First-principles data

O6 Re1 W1 (P4/mmm, #123), neutral rhenium-on-tungsten antisite, 32-atom cell, from the pure elements; GGA-PBE (remark: doubtful); formation energy 2.19 eV
Rh1 Ru1 (R-3m, #166); PW91; density of states within about 0.2 eV of the Fermi level 1.068 states/eV per atom; mean Fermi velocity 5.946 10⁵ m/s
Ge2 Si2 Ti1 W1 (C2, #5), (100) surface plane, 8.3 Å film; DFT-LDA; work function 4.66 eV
Co2 Fe1 (Cmcm, #63); EAM (force field); volume 11.2 Å³ per atom